amorphous form of InGaZnO4, O atom (bonded to 3 In; 2.87 Å from the defect) at an O vacancy holding two H (charge 0; as two H on metals; the missing O was bonded to 2 In and 1 Ga; nearest metals In at 2.0 Å, Ga at 2.0 Å, In at 2.9 Å, Ga at 3.6 Å and Ga at 3.9 Å)
functional: HSE06 on r2SCAN geometries
remark: such values missed their lab check; a learned potential made the glass; includes a lasting rearrangement of the glass; the sign means little, as η is near 1
C_Q(¹⁷O): -4.91 MHz